Computed values

r²SCAN predicts that polar orthorhombic (Pca21) ZrO₂ with Ta on 3.12% of the cation sites and N on 1.56% of the anion sites (stress-free, single Zr₃₁TaO₆₃N special quasirandom structure, collective polarization reversal through the Pbcm intermediate with oxygen crossing the cation planes) (remark: the same calculation in r2SCAN+rVV10 missed its lab check; real films switch at far lower fields) has an intrinsic coercive field for forward switching, from the steepest slope of the energy path of 14.7 MV/cm and an intrinsic coercive field from max. dE/dP along the path, backward switching of 14.4 MV/cm.
r²SCAN gives an O atom (bonded to 1 In and 2 Ga at 1.84 to 2.10 Å) in InGaZnO₄ (amorphous, low density, 5.24 g/cm³) (non-defective cell, melt-quench realization 5) (remark: such values missed their lab check; a learned potential made the glass) a C_Q(¹⁷O) of 5.38 MHz and an asymmetry η_Q of the quadrupole coupling tensor of 0.08.
RPBE//rev-vdW-DF2 predicts that HI/Mo(111) (remark: the same calculation in rev-vdW-DF2 missed its lab check on binding energies) has a Gibbs free energy change on adsorption (harmonic) at 200 °C and 10 Pa of 0.88 eV, a Gibbs free energy change on adsorption (harmonic) at 300 °C and 10 Pa of 1.10 eV and a Gibbs free energy change on adsorption (harmonic) at 400 °C and 10 Pa of 1.32 eV.
r²SCAN predicts that the polar o-phase of ZrO₂ (Pca2₁) ((001) film, +2% epitaxial strain) (remark: not checked against measurements) has an ε_r^S (static, mean) of 28.6, an out-of-plane static dielectric constant at fixed strain of 29.8, a mean electronic dielectric constant of 5.03, an ε_a at fixed strain (static, long axis) of 22.6, a clamped static relative permittivity along b of 33.3 and a static k value along the polar c axis at fixed strain of 29.8.
r²SCAN gives polar orthorhombic Hf₀.₅Zr₀.₅O₂ (space group 29) with cation-site Zn at 9.38% and compensating O vacancies on 4.69% of the O sublattice (zero stress, one Zr₁₅Hf₁₄Zn₃O₆₁ special quasirandom structure (SQS)) (remark: linear only in small fields) an ε_r^S (static, mean) of 25.1, an ε_a at fixed strain (static, long axis) of 21.3, a clamped static relative permittivity along b of 25.7 and a static k value along the polar c axis at fixed strain of 28.2.
rev-vdW-DF2 gives an ordered monolayer of the carboxylic acid C19H38O2 (R-COOH → RCOO* + ½ H2, R = octadecyl) on bare Ta(110) (3.72 molecules per nm², 2 per cell) (remark: this kind of calculation missed its lab check; such changes were mostly too negative; a carboxylate has bent over, and binds through its carbon too) a work function shift ΔΦ on coating of -1.78 eV.
r²SCAN+rVV10 predicts that a freestanding (101)-oriented Hf₀.₅Zr₀.₅O₂ thin film 8 cation layers thick, cut from the ferroelectric orthorhombic Pca2_1 phase (P ∥ c, alt. Hf/Zr planes, O swapped for 2 F on both sides, 2× per side per 37 Å²) (remark: not checked against measurements; includes the effect of the field from its faces' net charge; it may have no barrier to the lower form; only metastable) has an area-normalized excess energy ΔE/2A (average of both faces, relative to the crystal and free HF and H₂O at 0 K) of -0.150 J/m2, an energy above the monoclinic bulk (space group P21/c), with HF and H₂O referenced to the free molecules at 0 K of -4.3 meV per cation, a formation energy of the F-substituted slab from the clean slab and HF with loss of H₂O, per O replaced by 2 F (negative if favourable) of -2.707 eV and a ΔE above the lowest-energy configuration found for the same film of 34 meV per cation.
PBEsol predicts that polar orthorhombic HfO₂ (space group 29) with cation-site Ca at 3.12% and compensating O vacancies on 1.56% of the O sublattice ((001)-oriented film, ε = -2% (biaxial), one Hf₃₁CaO₆₃ special quasirandom structure, monodomain, x1 along the long cell axis, x3 along P referenced to fluorite) (remark: not checked against measurements) has a C44 of 90 GPa, a C55 of 94 GPa and a C66 of 136 GPa.
r²SCAN predicts that an O atom (bonded to 4 In and 1 Ga; 2.96 Å from the defect) at interstitial H (charge -1; as H on metal; nearest metals Ga at 1.6 Å, In at 1.8 Å, Ga at 3.3 Å, In at 3.3 Å and In at 3.5 Å) in amorphous In-Ga oxide (In:Ga = 1:1) (remark: such values missed their lab check; a learned potential made the glass; usually not the lowest form at this charge; includes a lasting rearrangement of the glass; the sign means little, as η is near 1) has a C_Q(¹⁷O) of 1.90 MHz and an asymmetry η_Q of the quadrupole coupling tensor of 0.96.
HSE06-D3(BJ)//r²SCAN+rVV10 gives the etch step (*Si)3Si(OH) + HBr(g) → (*Si)3SiBr + H2O(g) (HBr replacing OH) on OH-terminated Si(111) (one OH per top-layer Si) (1.15 nm² surface cell) (remark: not checked against measurements) a relative energy of the separated products (separated reactants = 0) of -0.44 eV, a ΔE (separated reactants → adsorbed products) of -0.59 eV and a desorption energy E_des of the volatile product of 0.15 eV.
r²SCAN+rVV10 gives trimethyl(pyrrolidino)silane adsorbed on bare RuO2(110) (coverage 0.85 per nm², intact) (remark: the slab's magnetism is unchecked; the slab's magnetism is probably much exaggerated; at best metastable, as a reacted form is lower in r2SCAN+rVV10) an adsorption-induced deformation energy of the surface of 0.34 eV, an adsorbate strain energy (distortion/interaction analysis) of 0.59 eV, an interaction energy between the distorted adsorbate and distorted surface of -2.74 eV and an E_ads,nl (nonlocal dispersion part of the adsorption energy) of -0.87 eV.
r²SCAN+rVV10//rev-vdW-DF2 gives θ-CuAl₂(001) slab with Al termination and a CHC adsorbate layer (surface cell area 1.46 nm²) (remark: not checked against measurements; the surface itself rearranges; lies above a mixture of thinner and denser layers in rev-vdW-DF2) a mean formation energy per adsorbate at 4.1 per nm², against CH₄(g) and H₂(g) of 3.64 eV.
r²SCAN-D4//ωB97X-D3(BJ) predicts that electron-impact ion-pair formation from gas-phase HfFCl₂ giving HfFCl⁺ and Cl⁻ (remark: not checked against measurements) has a minimum energy thermochemically required for the reaction at 0 K of 9.24 eV.
HSE06 gives beryllium substituting for gallium in gallium(III) nitride (GaN) (spin state with total moment 1 μB for defect charge 0 and 0 μB for defect charge -1) (remark: this level is far from its measurements; from an extrapolated curve; such values missed their lab check) an energy released on relaxing charge state 0 from the equilibrium geometry of charge state -1 to its own of 0.86 eV and a Huang–Rhys factor in charge state 0, starting from the geometry of charge state -1 of 23.
CCSD(T)//ωB97X-D3(BJ) predicts that the EI fragmentation pathway SnBr + e⁻ → Sn⁺ + Br + 2e⁻ (gas phase) (remark: not checked against measurements) has a minimum energy thermochemically required for the reaction at 0 K of 10.41 eV.
r²SCAN predicts that migration of the zinc interstitial in moly disilicide (MoSi₂) (space group I4/mmm) has a m_Zn at the TS of 0.0 μ_B, a transition-state relaxation volume of 24.3 Å3, a shortest Zn–Si separation in the transition-state geometry of 2.12 Å and a shortest Zn–Mo separation in the transition-state geometry of 2.40 Å.